Simulation summary

Na3InCl6 (P-31c) by r2SCAN+SOC -> r²SCAN bandgap including SOC 4.58 eV
SrPb2O2Br2 (C2/m) by r2SCAN+SOC -> r²SCAN bandgap including SOC 2.71 eV
Tl2Ni3PdSe6 (P-3m1) by r2SCAN+SOC -> r²SCAN bandgap including SOC 0.06 eV
BaCa2MoO6 (R-3) by r2SCAN+SOC -> r²SCAN bandgap including SOC 2.99 eV
delafossite CuCoO2 (R-3m) by r2SCAN+SOC -> r²SCAN bandgap including SOC 1.03 eV
C8H20ClLiO8 (C2/c) by r2SCAN+SOC -> r²SCAN bandgap including SOC 6.37 eV
zinc-blende beryllia by r2SCAN+SOC -> r²SCAN bandgap including SOC 7.77 eV [observed: BeO (P63mc): band gap 10.5 eV]
InS (Immm) by r2SCAN+SOC -> r²SCAN bandgap including SOC 1.79 eV [observed: InS (orthorhombic, Pnnm): band gap 1.9 eV]
C11H18O3S2 (P2_1) by r2SCAN+SOC -> r²SCAN bandgap including SOC 4.14 eV
CaTi4(AsO4)6 (R-3) by r2SCAN+SOC -> r²SCAN bandgap including SOC 3.54 eV
Y2MoSiO8 (I-4) by r2SCAN+SOC -> r²SCAN bandgap including SOC 2.65 eV
SrPb2UO8 (Cmmm) by r2SCAN+SOC -> r²SCAN bandgap including SOC 1.20 eV
LiCdInO3 (P21/m) by r2SCAN+SOC -> r²SCAN bandgap including SOC 1.64 eV
Na4ThMo4O16 (I4_1/a) by r2SCAN+SOC -> r²SCAN bandgap including SOC 4.33 eV
Rb2N2Te (C2/c) by r2SCAN+SOC -> r²SCAN bandgap including SOC 1.66 eV
Rb2TlInO4 (P2/m) by r2SCAN+SOC -> r²SCAN bandgap including SOC 1.67 eV